Computed values

Q: What does rev-vdW-DF2 give for the band of the O-H stretch of hydrogen-bonded OH bonded to Hf and Si (mixed with the O-H stretch of hydrogen-bonded OH bonded to Si; one mode per cell) at the reacting site after the step O-HfI3* + H2O → O-HfI2(OH)* + HI (earlier: HfI4 binds at O-H and loses I as HI) on α-cristobalite SiO2(101) with a single-silanol density of 4.9 nm⁻² (1.6 nm² supercell) (remark: the product may have lower forms)?
A: The mean length of the stretching bonds is 0.994 Å.